Within transition-state theory on RPBE with r²SCAN+rVV10's prefactor, one Ru adatom on pseudomorphic 2 ML Ru/Ir(111) (remark: not checked against measurements; the added element's arrangement is assumed) is found to have a rate per path of hopping in the easiest direction (25 °C) of 540 s⁻¹, a rate per path of hopping in the easiest direction (100 °C) of 54000 s⁻¹, a rate per path of hopping in the easiest direction (250 °C) of 1e+07 s⁻¹ and a rate per path of hopping in the easiest direction (400 °C) of 1.9e+08 s⁻¹.
the surface reaction NHN_ads → N₂_ads + H_ads on single-crystal Ni(111) was studied in harmonic transition-state theory on rev-vdW-DF2 (remark: this method missed its lab check on barriers), where its log10 of the forward rate constant in s⁻¹ (200 °C) equals 7.2, its log10 of the forward rate constant in s⁻¹ (300 °C) equals 8.3, its log10 of the forward rate constant in s⁻¹ (400 °C) equals 9.0 and its log10 of the backward rate constant in s⁻¹ (300 °C, per site at unit coverages) equals -2.4.
the polar o-phase of ZrO₂ (Pca2₁) (stress-free, single domain, axis 1 the long one and 3 along the polarization as counted from fluorite) was studied in r²SCAN (remark: not checked against measurements), where its elastic constant C44 equals 86 GPa, its elastic constant C55 equals 84 GPa and its elastic constant C66 equals 122 GPa.
the 180° domain wall on (010) in polar orthorhombic (Pca21) Hf₀.₅₀₀Zr₀.₅₀₀O₂ (tetragonal component switched, polar layers matched across the boundary, locally orthorhombic Pbca, one sample of random alloy disorder on 168 sites) was studied in PBEsol on r²SCAN+rVV10 geometries (remark: not checked against measurements), where its wall energy equals -21 mJ/m² and its mean barrier for the wall to move one step, held flat (with oxygen staying in its cation tetrahedron) equals 529 mJ/m².
A Zn atom (bonded to 4 O; 2.63 Å from the defect) at an O vacancy holding two H (charge 0; as two H on metals; the missing O was bonded to 1 Ga and 3 Zn; nearest metals Zn at 1.6 Å, Ga at 1.9 Å, Zn at 1.9 Å, Zn at 3.0 Å and Zn at 3.2 Å) in amorphous gallium-zinc oxide (1:2 Ga:Zn) was studied in LAK on r²SCAN geometries (remark: such values missed their lab check; a learned potential made the glass), where its quadrupole coupling C_Q of ⁶⁷Zn equals -27.0 MHz.
Within transition-state theory on optB88-vdW//r²SCAN+rVV10, H2 adsorbed on methylated amorphous SiO2 (a model of SiOCH), with 2.8 Si-CH3 and 1.4 OH per nm², carrying the product of O-H* + Ru(PhEt)(Et-chd) → O-Ru(PhEt)(Et-chd·H)* (1.45 nm² surface unit cell, gas-phase pressure of 10 Pa) (remark: not checked against measurements; one patch of a glass that a learned potential made; the slab may have a lower form) is found to have a log10 of the equilibrium fractional coverage by the intact molecule, ignoring reactions (250 °C) of -6.5.
Within ωB97M-V without VV10//ωB97X-D3(BJ), gaseous GeF4(thf) (name: tetrafluoro(tetrahydrofuran)germanium) (remark: not checked against measurements) is found to have a mean static electronic polarizability of 11.6 Å³.
Within r²SCAN, O at the coincidence interface of Cu(111) with Ta-terminated rock-salt TaN(111) (one solute atom per 0.72 nm², matched at 13:9 surface cells, rotated by 13.9°, TaN strained by -2.3% and -2.3%) (remark: not checked against measurements; an idealized interface, with no sites tried inside the TaN; the partner has distorted; the conductor would break within itself first) is found to have a free-surface segregation energy from an interstitial site in bulk Cu (negative if bound) (solute on the TaN fracture surface) of -5.70 eV.
Within rev-vdW-DF2, the reaction Ru(dmpd)2* → Ru(dmpd)* + dmpd* on Ru(0001) (dmpd: 2,4-dimethylpentadienyl) (remark: the saddle is mainly another motion than the bond's breaking; further bonds break past the saddle) is found to have a Ru-C distance in the transition state (breaking bond) of 2.24 Å, a magnitude of the transition state's imaginary frequency (rigid slab) of 95 cm-1, a net Bader charge on the adsorbate in the transition state of -0.29 e and a zero-point correction to the forward barrier of -0.13 eV.
Within LDA on r²SCAN+rVV10 geometries, a free-standing (112) film of 8 cation layers cut from anatase (I41/amd) TiO2 (bare) (remark: not checked against measurements; these methods wrongly put other TiO2 phases below rutile) is found to have an energy relative to the bulk rutile (P42/mnm) phase of 212.0 meV per cation and an energy of the crystal that it was cut from relative to the bulk rutile (P42/mnm) phase of -35.8 meV per cation.
Within PBEsol on HSE06 geometries, Cu on Ge's site in rutile GeO2 [P42/mnm] (charge -1, spin 1, about D2h symmetry, nucleus: Cu with 6 O at 1.94 to 1.96 Å, part of the defect and with the most spin) is found to have a net spin on the atom (in its Voronoi cell) of 0.976 electrons.
Within r²SCAN, a Zn atom (bonded to 5 O; to 4 O without the defect; 2.70 Å from the defect) at interstitial H (charge -1; as a hydroxyl; nearest metals Zn at 2.4 Å, Ga at 2.4 Å, Zn at 2.7 Å, In at 3.1 Å and In at 3.3 Å) in a-InGaZnO₄ (remark: not checked against measurements; a learned potential made the glass; metals trap two of the electrons, and in HSE06 such forms are almost never as stable as charge +1; includes a lasting rearrangement of the glass; without the cell's charged background, about 0.2 eV higher per unit of positive charge; with the core hole its sign may differ) is found to have an initial-state Zn 1s binding-energy shift (relative to its element's mean in the defect-free film) of -0.25 eV and an initial-state Zn 1s binding-energy shift (relative to the same atom without the defect) of -0.29 eV.
Y on Hf's site in HfO2 [Pca21] (net spin 2 μB at charge +1 and 1 μB at charge 0) was studied in DD-r²SCAN (remark: the same atoms are lower as another defect; the host itself traps this carrier about as well), where its transition level above valence band (+1/0) equals 0.86 eV and its transition level below conduction band (+1/0) equals 6.02 eV.
Within ωB97M-V/SMD//B3LYP-D4, the aqueous-phase attack of the HF₂⁻ ion that cleaves the Si–N bond of Si(NH₂)₂F-NHSiH₃ (a cluster representing silicon nitride) (2 additional explicit water molecules, 1 M etchant, associative pathway, not the lowest path found) (remark: this method missed its lab check; ωB97M-V's Si-N barriers are far below those from measured etch rates) is found to have a Gibbs energy barrier at 25 °C (largest rise from the reactants or any minimum reached first) of 67.6 kJ/mol.
The etch step (*Si)SiF3 + HF(g) → *SiH + SiF4(g) (HF breaking the last Si-Si back bond; once the site has reacted with 2 F2) on Si(100)(2×1)-F, one F atop each dimer atom (surface area of 1.18 nm² per cell) was studied in ωB97M-V//r²SCAN+rVV10 with a CCSD(T) cluster correction (remark: not checked against measurements), where its adsorption energy before reaction (negative if bound) equals -0.25 eV, its reaction energy (from the separated reactants to the separated products) equals -1.60 eV, its reaction energy (from the separated reactants to the adsorbed products, before desorption) equals -1.96 eV and its desorption energy of the gaseous product equals 0.36 eV.
Within GGA-PBEsol, the N-terminated rock-salt TaN(111) / bcc Mo(110) junction (stacking from bottom to top, 5:6 coincidence cell, strain ≤ 0.7%, close-packed rows rotated by 19° from one crystal to the next) (remark: the same calculation in r2SCAN missed its lab check; an idealized interface) is found to have a work of adhesion (between the lower TaN and the upper Mo) of 3.07 J/m².
An O atom (bonded to 2 In and 1 Zn; 3.07 Å from the defect) at an O vacancy (charge +2; the missing O was bonded to 4 In; nearest metals In at 1.8 Å, In at 2.3 Å, In at 2.7 Å, In at 2.7 Å and In at 3.4 Å) in amorphous indium-zinc oxide (1:1 In:Zn) was studied in r²SCAN (remark: not checked against measurements; a learned potential made the glass; the structure isn't a minimum in HSE06; includes a lasting rearrangement of the glass; without the cell's charged background, about 0.2 eV higher per unit of positive charge; with the core hole its sign may differ), where its initial-state O 1s binding-energy shift (relative to its element's mean in the defect-free film) equals -0.10 eV and its initial-state O 1s binding-energy shift (relative to the same atom without the defect) equals -0.02 eV.
Within r²SCAN-D4/SMD//B3LYP-D4, Si–Si bond rupture in aqueous medium with HF₂⁻ as the etching species (silicon represented by the cluster SiH₂(OH)–Si(OH)₃) (3 extra explicit H2O, [etchant] = 1 M, associative pathway) (remark: this method missed its lab check; the change with temperature is unreliable; B3LYP-D4 and ωB97M-V disagree, so the saddle may be misplaced) is found to have a log10 of the Eyring rate per bond in s⁻¹ (80 °C, 1 mol/L of etchant) of -1.7.
Within r²SCAN, wurtzite-type GaN with scandium substituted on 25% of the cation sites ((0001) film, -3% biaxial strain, one Ga₃₆Sc₁₂N₄₈ SQS) (remark: not checked against measurements) is found to have a lattice constant a of 3.175 Å and a lattice constant c of 5.337 Å.
Within r²SCAN with HSE06 band edges, silver incorporated on the gallium sublattice (AgGa) in α-gallium sesquioxide is found to have a highest stable charge of 2 e and a lowest stable charge of -2 e.
Within HSE06 on r²SCAN geometries, an O atom (bonded to 3 In and 1 Ga; 2.54 Å from the defect) at an O vacancy holding one H (charge -1; as H on metal; the missing O was bonded to 3 In and 1 Ga; nearest metals Ga at 1.6 Å, In at 2.3 Å, In at 2.6 Å, In at 3.0 Å and In at 3.6 Å) in amorphous indium-gallium oxide (3:1 In:Ga) (remark: such values missed their lab check; a learned potential made the glass; it may ionize in a larger cell; metals trap two of the electrons, and in HSE06 such forms are almost never as stable as charge +1) is found to have a quadrupole coupling C_Q of ¹⁷O of -2.58 MHz.
the gas-phase ion-pair formation e⁻ + Cu(acac)(CNMe) → Cu(acac)⁺ + CNMe⁻ (as loosely held pieces) + e⁻ (CNMe: methyl isocyanide, acac: acetylacetonato) was studied in ωB97M-V//ωB97X-D3(BJ) (remark: not checked against measurements; the double hybrid and the other functionals disagree), where its thermochemical threshold energy at 0 K equals 9.63 eV.
Within binary-encounter-Bethe (BEB) theory on Hartree-Fock orbitals with an ωB97M-V threshold, gaseous WClBr4 (name: tetrabromochlorotungsten) (remark: not checked against measurements; its ionization threshold is unsure; Hartree-Fock's electronic state may differ from DFT's) is found to have a peak total electron-impact ionization cross section of 22.3 Å² and an electron energy at the peak of the ionization cross section of 66 eV.
Within HSE, an oxygen–oxygen defect pair (O(C)–Oᵢ) in 4H-carborundum (4H polytype, charge +1, spin 1/2, on the hexagonal site of C, about Cs symmetry, nucleus: C with 4 Si at 1.87 to 1.89 Å, 1.89 Å from the atom with the most spin) (remark: this charge is never the stable one) is found to have an isotropic ¹³C hyperfine coupling a of 35.4 MHz, an axial ¹³C hyperfine coupling b (A∥ = a + 2b) of 5.51 MHz, a net spin on the atom (in its Voronoi cell) of 0.068 electrons, a net s spin on the atom (in its PAW sphere) of 0.005 electrons and a net p spin on the atom (in its PAW sphere) of 0.023 electrons.